| Formula | Case | Functional | Remark | BE(S 2p3/2) relative to the Fermi edge with single-line experimental calibration [eV] |
|---|---|---|---|---|
| O-covered Mo(110) (0.50 ML, threefold sites, 2×1) | S atom (bonded to 3 O and C) of intact adsorbed MeSO3H, coverage 0.89 per nm² | RPBE ΔSCF on r2SCAN+rVV10 geometries | its lab check passed, but had no case like this; at best metastable, as a reacted form is lower | 168.38 |